First-principles data

| Crystal | Symmetry | Case | Theory | Remark | Result |
|---|---|---|---|---|---|
| amorphous gallium-zinc oxide (1:2 Ga:Zn) | - | O atom (neighbours Zn at 1.94 Å (which has 3 O), Ga at 1.95 Å (4 O), Zn at 2.02 Å (4 O), Zn at 2.14 Å (5 O); 3.47 Å from the defect) at an O vacancy (charge +2; the missing O was bonded to 1 Ga and 3 Zn; nearest metals Zn at 2.3 Å, Zn at 2.4 Å, Zn at 2.7 Å, Ga at 3.0 Å and Ga at 3.5 Å), spectral broadening 1 eV, measured ZnO peak used as the energy calibration standard | LAK with a full core hole on r2SCAN geometries | not checked against measurements; a learned potential made the glass | peak cross-section of the O K-edge absorption (1st of 4 peaks) 0.95 Mb; peak cross-section of the O K-edge absorption (2nd of 4 peaks) 1.07 Mb; peak cross-section of the O K-edge absorption (3rd of 4 peaks) 0.85 Mb; peak cross-section of the O K-edge absorption (4th of 4 peaks) 0.45 Mb |
| a-In-Ga-Zn-O (In:Ga:Zn = 2:3:1) containing an H_i defect | - | EF at CBM, ½H2 as reference state, 174-atom structure no. 1 | HSE06 | a learned potential made the glass; the activation energy is too high, to judge by measurements | lowest formation energy plus long-range migration barrier (charge +1) 0.47 eV |
| interstitial O near the interface of amorphous HfO2 on amorphous Al2O3 | - | 0.3 Å into the amorphous Al2O3 from interface 2, bonded to 2 Al + 1 Hf at charge 0, bonded to 2 Al + 1 Hf at charge -2 | HSE06 | one site in one model; a metastable level; includes a wider rearrangement of the stack; the defect moves or rebonds away from this site; not converged with the cell's size; this method missed its lab check; includes rebonding | vertical level above valence band of amorphous HfO2 (charge -1 to -2) 4.14 eV; relaxation energy after the vertical transition (charge -1 to -2) 2.73 eV; mass-weighted displacement ΔQ between the charge states (-1/-2) 23.9 amu^½ Å |
| hafnium oxide | - | recoiling O atom, 192-atom baddeleyite supercell (monoclinic, a < b < c, β = 99°) at 0 K, recoiling atom bonded to 3 Hf, launched along [-0.48 0.21 1] 46° away from a bonded-neighbour direction, passing the O atom 2.5 Å ahead at 1.1 Å, one trajectory, recoil energy 88.7 eV | r2SCAN molecular dynamics | the pseudopotentials are a few % off in the closest collision | potential energy over the perfect crystal's (at 313.81 fs) 30.70 eV; potential energy over the perfect crystal's (at 469.51 fs) 25.91 eV; potential energy over the perfect crystal's (at 702 fs) 16.78 eV |
| outward H diffusion at Pt(111) | - | outward hop (≤2.15 Å deep → surface) of the weakest-bound H from a 10.6 nm⁻² layer (5 per cell), most stable site to most stable site, other adatoms kept on the surface, no tunneling correction | BEEF-vdW + harmonic transition-state theory on rescaled rev-vdW-DF2 geometries and vibrations | not checked against measurements | log10 of the rate constant in s⁻¹ (200 °C) 11.6; log10 of the rate constant in s⁻¹ (300 °C) 11.9; log10 of the rate constant in s⁻¹ (400 °C) 12.1 |
| AlIr | Pm-3m, No. 221 | Zr_Al | optB86b-vdW on r2SCAN geometries | not checked against measurements; a structure wasn't relaxed in its final electronic state | solution energy (against bulk Zr and bulk Al) 0.82 eV |
| the reaction Si2H6* + Cl* → SiH3SiH2* + HCl* on Co/Si-terminated CoSi(100) precovered with 8.5 Cl per nm² | - | 1.17 nm² cell | RPBE//rev-vdW-DF2 | the surface itself rearranges; the layer rearranges into a higher form than its reference, and a lower one may exist; it binds differently on the clean surface | energy of the transition state less that on the clean surface, both relative to the gas 5.07 eV |
| gas-phase fragmentation of the AsCl2(NiPr2)⁻ anion to AsCl2⁻ and neutral NiPr2 | - | - | ωB97M-V//ωB97X-D3(BJ) | not checked against measurements; a ground state's spin is unsure | dissociation energy at 0 K 2.09 eV |
| wurtzite AlN | P63mc | Si on Al's site next to Zn on Al's site, charge +1, spin 1/2, about C1 symmetry, nucleus: Si with 4 N at 1.74 to 1.79 Å, part of the defect, 3.76 Å from the atom with the most spin | HSE06 | - | net spin on the atom (in its Voronoi cell) 0.000 electrons |
| a free-standing (111) film of 6 cation layers cut from monoclinic (P21/c) HfO2 | - | bare, doped with 2 La for Hf and 1 O vacancy per 49 Å² cell, dopants in the second cation layer | r2SCAN+rVV10 | not checked against measurements | mean change on doping in the bond vectors of cation layer 1 (counted from the face near the dopants) 0.85 Å; mean change on doping in the bond vectors of cation layer 2 (counted from the face near the dopants) 0.52 Å; mean change on doping in the bond vectors of cation layer 3 (counted from the face near the dopants) 0.20 Å; mean change on doping in the bond vectors of cation layer 4 (counted from the face near the dopants) 0.09 Å; mean change on doping in the bond vectors of cation layer 5 (counted from the face near the dopants) 0.04 Å; mean change on doping in the bond vectors of cation layer 6 (counted from the face near the dopants) 0.02 Å |
| interstitial N in the subsurface region of the Si-terminated C49 TiSi2(021) surface | - | axes a < c < b, 1.2 N atoms/nm², most stable site up to 2.37 Å deep | rev-vdW-DF2 | the real surface would probably be partly covered by its own adatoms | height of N above the clean surface's top atoms -2.63 Å; distance from N to the nearest Si 1.79 Å; distance from N to the nearest Ti 1.98 Å; Bader charge of N -2.13 e |
| tantalum nitride | Fm-3m, No. 225 | free-standing 0.78 nm diameter [110] nanowire, 14 atoms per unit cell, composition Ta7N7 | RPBE on rescaled r2SCAN geometries | - | density of states at the Fermi level 0.218 states/(eV atom) |
| In-Ga-Zn oxide (amorphous, 1:3:6 metal atomic ratio) | - | In atom (bonded to 5 O; 3.49 Å from the defect) at interstitial H (charge -1; as H on metal; nearest metals Zn at 1.7 Å, Zn at 1.7 Å, Ga at 2.9 Å, Zn at 3.1 Å and Ga at 3.4 Å) | LAK on r2SCAN geometries | such values missed their lab check, which had only other elements; a learned potential made the glass; usually not the lowest form at this charge | quadrupole coupling C_Q of ¹¹⁵In -152 MHz |
| post-reaction complex of the ligand exchange Hf(CH3O)4 + SiH2Cl2 → Hf(CH3O)3Cl + SiH2ClOCH3 in the gas phase | - | singlet spin state | ωB97M-V//ωB97X-D3(BJ) | not checked against measurements | enthalpy at 298 K relative to the separated reactants -132.6 kJ/mol |
| zincite (zinc oxide) | - | Cu_Zn, defect charge +1, spin moment 2 μB, concentration 1·10²⁰ cm⁻³, neglecting scattering by free electrons and holes | PBEsol (partly with r2SCAN force constants) + T-matrix and Boltzmann transport | the same calculation in r2SCAN missed its lab check on dopants that give free carriers; leaves out scattering by the defect's spin or reorientation; the change in the bonds probably reaches beyond the atoms calculated; from a small supercell, whose images affect the defect strongly; the longest shear waves are probably too slow; sensitive to a small gap between the defect's levels | mean phonon-defect scattering rate from the mass change alone (0.5 THz) 9.9e-06 ns⁻¹; mean phonon-defect scattering rate from the mass change alone (1 THz) 0.00016 ns⁻¹ |
| a-InGaZnO4 with 6.9 surface OH sites per nm² | - | band of the O-H stretch of OH bonded to two Zn (mixed with the O-H stretch of OH bonded to Ga and In; one mode per cell) at the reacting site after the step O-H* + O-SiH3* → (O)2SiH2* + H2 (earlier: SiH3(NiPr2) binds at O-H and loses NiPr2 as HNiPr2), slab model with a cell area of 1.2 nm² | r2SCAN+rVV10 | not checked against measurements; one small patch, and a learned potential made the glass; the product may have lower forms | infrared intensity (per cell, field normal to the surface) 30 km/mol |
| the reaction AlHBr2* → AlHBr* + Br* on Al-terminated D023-ZrAl3(110) | - | - | r2SCAN+rVV10//rev-vdW-DF2 | this method puts whole depositions too far uphill | reaction energy (each species adsorbed separately) 0.17 eV |
| amorphous indium-gallium oxide (1:5 In:Ga) | - | In atom (with a share of the trapped electrons; neighbours O at 2.19, 2.22, 2.32 and 2.33 Å; nearest metal Ga at 2.78 Å; 2.63 Å from the defect) at interstitial H (charge -1; as a hydroxyl; nearest metals Ga at 2.4 Å, In at 2.6 Å, Ga at 2.7 Å, Ga at 2.9 Å and Ga at 2.9 Å) | HSE06 on r2SCAN geometries | such values missed their lab check, which had only other elements; a learned potential made the glass; metals trap two of the electrons, and in HSE06 such forms are almost never as stable as charge +1 | quadrupole coupling C_Q of ¹¹⁵In -367 MHz; field-gradient asymmetry η 0.67 |
| water-induced B-N bond scission in the B(OH)2-NHBH2 model cluster for boron nitride, aqueous phase | - | in neat water with 3 additional explicit waters, associative route | LC-ωPBE-D3(BJ)/SMD//B3LYP-D4 | this method missed its lab check; a structure keeps a stray imaginary mode | Gibbs energy of the first intermediate relative to the separated reactants (adduct, 25 °C) 41.0 kJ/mol |
| zinc-blende GaAs | F-43m | Mg on Ga's site next to O on As's site, charge -2, atom: O with 2 Ga at 1.92 Å and 1 Mg at 1.99 Å, part of the defect | r2SCAN ΔSCF | such values missed their lab check; one k-point can split like atoms by about 0.3 eV | core-level O 1s binding-energy shift (relative to O on As's site at charge +1) -1.35 eV; initial-state part of the O 1s shift (relative to O on As's site at charge +1) -1.69 eV; final-state (screening) part of the O 1s shift (relative to O on As's site at charge +1) 0.34 eV |
| antipolar orthorhombic (Pbca) Hf0.5Zr0.5O2 with Sr on 6.25% of the cation sites and compensating vacancies on 3.12% of the O sites | - | clamped to the polar phase's (001) plane at 0% biaxial strain, in its own lowest orientation, one quasi-random Hf15Zr15Sr2O62 cell | r2SCAN+rVV10 | - | effective coordination number of O 3.3; mean bond length of O 2.137 Å |
| rhodium aluminide | Pm-3m, No. 221 | S trapped at a vacancy of Rh, S coordination: 8 Al + 5 Rh, vacancy E_f included, S ref.: H2S with H2 evolved, Rh ref.: pure element | RPBE on rescaled r2SCAN geometries | not checked against measurements | solution energy (without zero-point energy) 3.96 eV; solution energy (with zero-point energy from r2SCAN) 3.86 eV |
| α-alumina | - | Rh_i, charge 0, spin 1/2, about C1 symmetry, nucleus: Al with 5 O at 1.80 to 1.98 Å, 2.42 Å from the atom with the most spin | r2SCAN on HSE06 geometries | the isotropic part lacks core polarization | isotropic ²⁷Al hyperfine coupling a -25.5 MHz; axial ²⁷Al hyperfine coupling b (A∥ = a + 2b) 0.57 MHz |
| calcium fluoride | Fm-3m, No. 225 | O_i, in the lowest-lying minimum on its diffusion path | PBEsol | a rival form or path lies close; not checked against measurements | relaxation volume (charge 0) 8.9 Å³ |
| SiHCl3 adsorbed on Si(110), with one H on each top Si atom | - | coverage 0.80 per nm², intact | RPBE-D3//r2SCAN+rVV10 | not checked against measurements | adsorption energy (negative if bound) -0.29 eV |
| reaction Ru(CH3)Cp(CO)2* → Ru(CH2)Cp(CO)2* + H* on Ru(0001) precovered with 1.9 (Cp) per nm² | - | periodic surface cell of 1.59 square nanometres | harmonic transition-state theory on RPBE//rev-vdW-DF2 | may be too fast, as any rise to the separated fragments isn't counted; the reactant is unbound in this method, so this means little | log10 of the forward rate constant in s⁻¹ (200 °C) 7.7; log10 of the forward rate constant in s⁻¹ (300 °C) 8.6; log10 of the forward rate constant in s⁻¹ (400 °C) 9.2 |
| In-Ga-Zn oxide (amorphous, 1:2:1 metal atomic ratio) | - | O atom (bonded to 1 In, 1 Ga and 1 Zn; 3.60 Å from the defect) at interstitial H (charge -1; as a hydroxyl; nearest metals In at 2.7 Å, In at 2.9 Å, Ga at 3.1 Å, Ga at 3.2 Å and In at 3.2 Å) | r²SCAN | such values missed their lab check; a learned potential made the glass; metals trap two of the electrons, and in HSE06 such forms are almost never as stable as charge +1; includes a lasting rearrangement of the glass | quadrupole coupling C_Q of ¹⁷O 5.41 MHz; field-gradient asymmetry η 0.16 |
| CH3CH2I adsorbed on the Ir(111) surface precovered with 7.8 × 10^14 Cl atoms/cm² | - | periodic surface cell of 1.03 square nanometres | rev-vdW-DF2 | the search may have missed a lower arrangement of the layer | net Bader charge on the adsorbate 0.39 e; work function change on adsorption -0.90 eV; highest harmonic wavenumber of the adsorbate 3078 cm-1 |
| hydroxylated m-ZrO2(-111) at a bridging OH coverage of 4.5 nm⁻² | - | C atom (bonded to 3 H and Hf) of intact adsorbed Hf(MeCp)2Me(OMe), at a coverage of 0.75/nm² | r2SCAN ΔSCF on r2SCAN+rVV10 geometries | not checked against measurements | core-level C 1s binding-energy shift (relative to C bonded to 3 H and Hf in gaseous Hf(MeCp)2Me(OMe)) -0.54 eV; initial-state part of the C 1s shift (relative to C bonded to 3 H and Hf in gaseous Hf(MeCp)2Me(OMe)) 0.66 eV; final-state (screening) part of the C 1s shift (relative to C bonded to 3 H and Hf in gaseous Hf(MeCp)2Me(OMe)) -1.20 eV |
| amorphous Ga-Zn oxide (Ga:Zn = 2:1) | - | Ga atom (bonded to 4 O; 3.11 Å from the defect) at an O vacancy holding one H (charge -1; as H on metal; the missing O was bonded to 2 Ga and 1 Zn; nearest metals Ga at 1.6 Å, Zn at 1.8 Å, Ga at 3.1 Å, Zn at 3.4 Å and Ga at 3.5 Å) | LAK on r2SCAN geometries | such values missed their lab check; a learned potential made the glass; metals trap two of the electrons | quadrupole coupling C_Q of ⁷¹Ga 17.9 MHz |
| bare rutile GeO2(110) | - | ordered monolayer of the thiol C6H6S (R-SH → RS* + H*, R = phenyl, H* on a surface anion) | BEEF-vdW on rev-vdW-DF2 geometries | not checked against measurements; sensitive to the slab's thickness; a small difference, which magnifies errors; at one density or more, not every molecule is bonded to the surface; at one density or more, protons moved, so the layer isn't quite the equation's product | reaction energy per added molecule (on going from 3.74 to 4.20 per nm², negative if favourable) -2.7 eV |
| single Y atom adsorbed on TiN(111) with a complete O overlayer at the bulk-continuation N sites | - | - | r2SCAN+rVV10 | an idealized termination | distance to the nearest O atom (at its lowest site) 2.07 Å; height above the clean surface's outermost atom (at its lowest site) 1.41 Å; Bader charge (at its lowest site) 2.08 e; magnitude of its Hirshfeld spin moment (at its lowest site) 0.00 μB |